Compound & Case & Method & Remark & Gibbs energy of the product complex relative to the separated reactants (25 °C) [kJ/mol] \\
\hline
the aqueous cleavage of the Zr-O bond of ZrF3-OZr(OH)3 (a cluster model of ZrO2) by HF & 3 further explicit waters, etchant at 1 mol/L, a path on which the metal first binds the new group & ωB97M-V/C-PCM//B3LYP-D4 & this method missed its lab check; includes the metal's uptake of water; the metal may hold too few waters; forms with a further bridge, which can be much lower, were left out & -150.3 \\
aqueous Hf–N bond cleavage by H$_2$O$_2$ (O–O bond intact) in the HfF$_3$-NH$_2$ cluster model of an oxidized hafnium nitride surface & plus 3 explicit H2O, etchant conc. 1 M, route beginning with attachment of the incoming group to the metal & LC-ωPBE-D3(BJ)/SMD//B3LYP-D4 & this method missed its lab check; includes the metal's uptake of water; the metal may hold too few waters & -162.6 \\
reaction SiH(SiH$_3$)$_2$-SiH$_3$ + OH⁻ (Si-Si cleavage, aqueous, Si cluster model) & 2 additional explicit H₂O, etchant at 1 mol L⁻¹, associative reaction path & r2SCAN-D4/SMD//B3LYP-D4 & this method missed its lab check & -55.7 \\
In-P bond breaking by HF(aq) in InP modeled as an In(OH)$_2$(H$_2$O)-PH$_2$ cluster & plus 2 explicit H2O, etchant conc. 1 M, route beginning with attachment of the incoming group to the metal & DLPNO-CCSD(T)/CBS//B3LYP-D4 plus ωB97M-V/SMD solvation & this method missed its lab check; includes the metal's uptake of water; the metal may hold too few waters & 6.8 \\
the aqueous cleavage of the Zr-O bond of Zr(OH)F2-OZr(OH)3 (a cluster model of ZrO2) by HF2⁻ & 3 further explicit waters, etchant at 1 mol/L, a path on which the metal first binds the new group & ωB97M-V/C-PCM//B3LYP-D4 & this method missed its lab check; includes the metal's uptake of water; the metal may hold too few waters; forms with a further bridge, which can be much lower, were left out & -220.2 \\
reaction Si(OH)$_3$-SiH$_2$F + HF$_2$⁻ (Si-Si cleavage, aqueous, Si cluster model) & 3 additional explicit H₂O, etchant at 1 mol L⁻¹, associative reaction path & ωB97M-V/C-PCM//B3LYP-D4 & this method missed its lab check & -122.3 \\
Si-O bond breaking by H$_3$PO$_4$(aq) in SiO$_2$ modeled as a Si(OH)$_2$F-OSiH$_3$ cluster & 6 additional explicit H₂O, etchant at 1 mol L⁻¹, associative reaction path & PBE0-D3(BJ)/SMD//B3LYP-D4 & this method missed its lab check & 22.2 \\
the aqueous cleavage of the B-O bond of B(OH)2-OSi(OH)3 (a cluster model of borosilicate glass) by HCl & 3 further explicit waters, etchant at 1 mol/L, its parts already together, associative path & r2SCAN-D4/SMD//B3LYP-D4 & this method missed its lab check & 58.5 \\
H$_3$PO$_4$-aided B-N bond scission by H2O in B(NH$_2$)(OH)-NHB(NH$_2$)$_2$ (cluster representing boron nitride), aqueous phase & 3 additional explicit H₂O, etchant at 1 mol L⁻¹, associative reaction path & ωB97M-V/SMD//B3LYP-D4 & this method missed its lab check & -56.6 \\
HF-mediated Si–N bond cleavage in the Si(NH$_2$)$_2$(OH)-NHSiH$_3$ cluster model of SiN_x in water & 1 extra explicit H2O, 1 M etchant, associative mechanism & r2SCAN-D4/SMD//B3LYP-D4 & this method missed its lab check & -85.3 \\
cleavage of the Si–Si bond in the Si cluster model Si(SiH$_3$)(OH)$_2$-SiH$_3$ by aqueous F⁻ & 6 additional explicit H₂O, etchant at 1 mol L⁻¹, associative reaction path & ωB97M-V/SMD//B3LYP-D4 & this method missed its lab check & -100.5 \\
the aqueous cleavage of the Si-O bond of Si(OSiH3)(OH)2-OH (a cluster model of SiO2) by F⁻ with NH4⁺ & 3 further explicit waters, etchant at 1 mol/L, its parts already together, associative path & ωB97M-V/SMD//B3LYP-D4 & this method missed its lab check & 18.8 \\
the aqueous cleavage of the Zr-N bond of ZrF3-NHZr(OH)3 (a cluster model of the oxidised surface of a nitride of Zr) by H2O2 (keeping its O-O bond) & 3 further explicit waters, etchant at 1 mol/L, a path on which the metal first binds the new group & PBE0-D3(BJ)/SMD//B3LYP-D4 & this method missed its lab check; includes the metal's uptake of water; the metal may hold too few waters; forms with a further bridge, which can be much lower, were left out & -218.4 \\
the aqueous cleavage of the Si-N bond of Si(NH2)(OH)2-NH2 (a cluster model of silicon nitride) by OH⁻ with N(CH3)4⁺ & 3 further explicit waters, etchant at 1 mol/L, its parts already together, associative path & r2SCAN-D4/SMD//B3LYP-D4 & this method missed its lab check & -63.6 \\
W-O bond breaking by HF(aq) in WO$_3$ modeled as a WO$_2$(OH)-OWO$_2$OH cluster & plus 3 explicit H2O, etchant conc. 1 M, route beginning with attachment of the incoming group to the metal & DLPNO-CCSD(T)/CBS//B3LYP-D4 plus ωB97M-V/SMD solvation & this method missed its lab check; includes the metal's uptake of water; the metal may hold too few waters; forms with a further bridge, which can be much lower, were left out & -24.2 \\
the aqueous cleavage of the Si-O bond of SiF3-OSiF3 (a cluster model of SiO2) by HF with H3O⁺ & 3 further explicit waters, etchant at 1 mol/L, its parts already together, associative path & LC-ωPBE-D3(BJ)/SMD//B3LYP-D4 & this method missed its lab check & 27.9 \\